Computed values

EtCpH on Ir(211), EtCpH: 1-ethylcyclopentadiene by rev-vdW-DF2 (remark: this method missed its lab check on binding energies) => harmonic free energy of adsorption at 10 Pa (200 °C) -2.02 eV, harmonic free energy of adsorption at 10 Pa (300 °C) -1.72 eV, harmonic free energy of adsorption at 10 Pa (400 °C) -1.42 eV
adsorbed CH3NH2 on the Mo–Si-terminated t-MoSi2(110) surface (t = tetragonal) by RPBE//rev-vdW-DF2 (remark: the same calculation in rev-vdW-DF2 missed its lab check on binding energies) => harmonic free energy of adsorption at 10 Pa (200 °C) 0.57 eV, harmonic free energy of adsorption at 10 Pa (300 °C) 0.81 eV, harmonic free energy of adsorption at 10 Pa (400 °C) 1.05 eV
BH2F adsorbate on Mo(111) by RPBE//rev-vdW-DF2 (remark: the same calculation in rev-vdW-DF2 missed its lab check on binding energies) => harmonic free energy of adsorption at 10 Pa (200 °C) -0.09 eV, harmonic free energy of adsorption at 10 Pa (300 °C) 0.17 eV, harmonic free energy of adsorption at 10 Pa (400 °C) 0.42 eV
cyclo[C(C(CH2)(CH3))CHCHC(CH3)CHCH] adsorbate on the (0001) surface of ruthenium by r2SCAN+rVV10//rev-vdW-DF2 (remark: the same calculation in rev-vdW-DF2 missed its lab check on binding energies) => harmonic free energy of adsorption at 10 Pa (200 °C) -3.07 eV, harmonic free energy of adsorption at 10 Pa (300 °C) -2.73 eV, harmonic free energy of adsorption at 10 Pa (400 °C) -2.40 eV
Ti(N(CH3)2)3Cp adsorbed on Si-terminated C49-TiSi2(021) (axes a < c < b) by rev-vdW-DF2 (remark: this method missed its lab check on binding energies) => harmonic free energy of adsorption at 10 Pa (200 °C) 0.47 eV, harmonic free energy of adsorption at 10 Pa (300 °C) 0.80 eV, harmonic free energy of adsorption at 10 Pa (400 °C) 1.14 eV
Cu(hfac)2 adsorbed on Cu(111), hfac: hexafluoroacetylacetonate by rev-vdW-DF2 (remark: this method missed its lab check on binding energies) => harmonic free energy of adsorption at 10 Pa (200 °C) -0.31 eV, harmonic free energy of adsorption at 10 Pa (300 °C) -0.03 eV, harmonic free energy of adsorption at 10 Pa (400 °C) 0.24 eV
SiCl2 adsorbed on Rh(211) by optB88-vdW//rev-vdW-DF2 (remark: the same calculation in rev-vdW-DF2 missed its lab check on binding energies; some starts fell apart, so it may be short-lived) => harmonic free energy of adsorption at 10 Pa (200 °C) -2.41 eV, harmonic free energy of adsorption at 10 Pa (300 °C) -2.15 eV, harmonic free energy of adsorption at 10 Pa (400 °C) -1.89 eV
NH3 adspecies on the Si termination of NiSi2(111) by r2SCAN+rVV10//rev-vdW-DF2 (remark: the same calculation in rev-vdW-DF2 missed its lab check on binding energies) => harmonic free energy of adsorption at 10 Pa (200 °C) 0.18 eV, harmonic free energy of adsorption at 10 Pa (300 °C) 0.40 eV, harmonic free energy of adsorption at 10 Pa (400 °C) 0.61 eV
CH3CH2CH2CH3 adsorbed on Al-terminated θ-CuAl2(001) by optB88-vdW//rev-vdW-DF2 (remark: the same calculation in rev-vdW-DF2 missed its lab check on binding energies) => harmonic free energy of adsorption at 10 Pa (200 °C) 0.67 eV, harmonic free energy of adsorption at 10 Pa (300 °C) 0.89 eV, harmonic free energy of adsorption at 10 Pa (400 °C) 1.11 eV
NiAl(110) slab with Al/Ni termination carrying adsorbed Al(CH3CH(CH2)CH3)3 by optB88-vdW//rev-vdW-DF2 (remark: the same calculation in rev-vdW-DF2 missed its lab check on binding energies; some starts fell apart, so it may be short-lived) => harmonic free energy of adsorption at 10 Pa (200 °C) 0.08 eV, harmonic free energy of adsorption at 10 Pa (300 °C) 0.37 eV, harmonic free energy of adsorption at 10 Pa (400 °C) 0.67 eV
C6H6 adsorbed on Ru/Si-terminated CsCl-type RuSi(110) by r2SCAN+rVV10//rev-vdW-DF2 (remark: the same calculation in rev-vdW-DF2 missed its lab check on binding energies) => harmonic free energy of adsorption at 10 Pa (200 °C) 0.42 eV, harmonic free energy of adsorption at 10 Pa (300 °C) 0.68 eV, harmonic free energy of adsorption at 10 Pa (400 °C) 0.92 eV
AlH2F adsorbed on Al/Rh-terminated RhAl(110) by optB88-vdW//rev-vdW-DF2 (remark: the same calculation in rev-vdW-DF2 missed its lab check on binding energies) => harmonic free energy of adsorption at 10 Pa (200 °C) -1.71 eV, harmonic free energy of adsorption at 10 Pa (300 °C) -1.47 eV, harmonic free energy of adsorption at 10 Pa (400 °C) -1.24 eV
cyclo[C(CH3)(SiH3)CHCHCHCH] adsorbed on Sc/Si-terminated ScSi(010) (axes c < a < b) by rev-vdW-DF2 (remark: this method missed its lab check on binding energies; the program warned about an electronic state) => harmonic free energy of adsorption at 10 Pa (200 °C) -0.75 eV, harmonic free energy of adsorption at 10 Pa (300 °C) -0.45 eV, harmonic free energy of adsorption at 10 Pa (400 °C) -0.16 eV
SiHBr3/t-WSi2(112) (Si-terminated) by r2SCAN+rVV10//rev-vdW-DF2 (remark: the same calculation in rev-vdW-DF2 missed its lab check on binding energies) => harmonic free energy of adsorption at 10 Pa (200 °C) 0.77 eV, harmonic free energy of adsorption at 10 Pa (300 °C) 1.02 eV, harmonic free energy of adsorption at 10 Pa (400 °C) 1.27 eV
SiH2Cl2/PtSi(011), Si-terminated, axes b < a < c by optB88-vdW//rev-vdW-DF2 (remark: the same calculation in rev-vdW-DF2 missed its lab check on binding energies) => harmonic free energy of adsorption at 10 Pa (200 °C) 0.70 eV, harmonic free energy of adsorption at 10 Pa (300 °C) 0.92 eV, harmonic free energy of adsorption at 10 Pa (400 °C) 1.15 eV
SiH3OC(CH3)(CHC(CH3)(O))* on Ni(111) by optB88-vdW//rev-vdW-DF2 (remark: the same calculation in rev-vdW-DF2 missed its lab check on binding energies; a lower, chelated state may have been missed; some starts fell apart, so it may be short-lived) => harmonic free energy of adsorption at 10 Pa (200 °C) 0.37 eV, harmonic free energy of adsorption at 10 Pa (300 °C) 0.64 eV, harmonic free energy of adsorption at 10 Pa (400 °C) 0.90 eV